HSE run on calcium vanadium oxide CaV₃O₈ in C2/m, (110) face, 4.7 Å film finished: ionization potential = 7.98 eV
r²SCAN run on Fr2HCl in R-3m, (10-10) surface, 8.2 Å film finished: ionization potential = 2.93 eV
r²SCAN run on GaSiO3 in P-31m, (11-20) surface, 7.0 Å film finished: ionization potential = 7.63 eV
HSE run on Y₂Ge₃N₄O₃ in P4̄2₁m, (100) face, 7.8 Å film finished: ionization potential = 5.21 eV